{"compound": "YThB₂N₂", "space_group": "No. 38", "method": "DFT-PBEsol", "resistivity of a square wire of width 8 nm at 300 K [μΩ cm]": 15.4}
{"compound": "K4ZnO2(O2)", "space_group": "C2/m", "method": "DFT-r2SCAN", "magnetic moment [μ_B/atom]": 0.00}
{"compound": "LiZr₂N₃ (lithium zirconium nitride)", "space_group": "No. 63", "method": "DFT-r2SCAN", "magnetic moment [μ_B/atom]": 0.00}
{"compound": "Ga₂Te₃ (gallium telluride)", "space_group": "No. 9", "method": "DFT-HSE06", "theoretical direct band gap [eV]": 1.51}
{"compound": "CaRh₂Be₂ intermetallic", "space_group": "No. 139", "method": "DFT-r2SCAN", "magnetic moment [μ_B/atom]": 0.00}
{"compound": "Li₂IrAl intermetallic", "space_group": "No. 225", "method": "DFT-PBE", "crystallographic density D_x [g/cm³]": 7.61, "ΔE vs. competing phases [meV per atom]": 255, "atomization energy per atom [eV/atom]": 3.71, "Fermi-level density of states [per eV per atom]": 0.28}
{"compound": "RbAgCrO₄ (rubidium silver chromium oxide)", "space_group": "No. 164", "method": "the Bethe-Salpeter equation (on r2SCAN's bands)", "Bethe-Salpeter binding energy E_b of the first singlet exciton [eV]": 1.289, "energy of the first bright exciton relative to the lowest singlet exciton [meV]": 96, "energy spacing from the lowest singlet exciton (S_1) to the first nondark one [meV]": 96, "total oscillator strength density of the lowest-lying bright exciton [per nm³]": 0.19, "lowest bright exciton oscillator strength for optimally polarised light [per nm³]": 0.3, "E(S_1) − E(T_1) [meV]": 321.7}
{"compound": "SrLa₄Ti₄O₁₅ (strontium lanthanum titanium oxide)", "space_group": "No. 150", "method": "DFT-PBEsol", "magnetic moment [μ_B/atom]": 0.00}
{"compound": "BaTiS₃ (barium titanium sulfide)", "space_group": "No. 186", "method": "r2SCAN+rVV10", "maximum eigenvalue of the hole effective-mass tensor [m_0]": 1.20, "separation ΔE between the top valence band and the next lower band at the hole band edge [eV]": 0.28, "minimum energy separation to the next conduction band for states near the CBM [eV]": 1.13, "minimum direct VB1–VB2 splitting near the VBM [eV]": 0.19}
{"compound": "TiTa₄C₅ (titanium tantalum carbide)", "space_group": "No. 87", "method": "PET-OMAD, quasi-harmonic to first order, on a structure that the potential relaxed and DFT didn't", "thermal expansion coefficient along the c axis at 300 K from a machine-learned potential [×10⁻⁶ K⁻¹]": 7.0}
{"compound": "Rb₂AlBO₄", "space_group": "No. 216", "method": "DFT-r2SCAN", "volume [Å^3/atom]": 13.0}
{"compound": "ZrCuSiAs-type LaZnAsO", "system": "temperature: 300, grain: 20", "method": "DFT-r2SCAN", "phonon thermal conductivity κ_ph in the direction where it is highest, from the Boltzmann equation with r2SCAN at 300 K [W/m-K]": 7.63, "r2SCAN-BTE orientationally averaged lattice thermal conductivity at 300 K in the isotopically pure limit [W/m-K]": 6.18, "proportion of heat-carrying phonon scattering due to four-phonon interactions in an r2SCAN BTE calculation at 300 K [%]": 7, "mean free path above which phonons carry half of the heat at 300 K (Boltzmann transport, r²SCAN) [nm]": 21.6}
{"compound": "Y3GaN", "space_group": "Pm-3m", "method": "DFT-r2SCAN", "magnetic moment [μ_B/atom]": 0.00}
{"compound": "Cd₃W₄Se₈Br₆", "space_group": "No. 149", "method": "DFT-HSE06", "theoretical band gap E_g [eV]": 1.91}
{"compound": "KBa2H2I3", "space_group": "I4/mmm", "method": "DFT-r2SCAN", "formation energy from the elements [eV/atom]": -1.48}
{"compound": "NaPb₂SbS₄", "space_group": "No. 8", "method": "DFT-r2SCAN", "crystallographic density D_x [g/cm³]": 5.53, "ΔE vs. competing phases [meV per atom]": 41, "atomization energy per atom [eV/atom]": 3.33}